Within r²SCAN, Y2Pd2In (C2/c) is found to have a reflectance dip wavelength of 400 nm and a R at the reflectance dip of 34 %. Ca4La2Sb3O2 (I4/mmm) was studied in r2SCAN+rVV10, where its reflectance dip wavelength equals 400 nm and its R at the reflectance dip equals 26 %. V11Ir (Immm) was studied in r²SCAN, where its reflectance dip wavelength equals 430 nm and its R at the reflectance dip equals 53 %. Rh2CuInB (P4/mmm) was studied in r²SCAN, where its reflectance dip wavelength equals 620 nm and its R at the reflectance dip equals 43 %.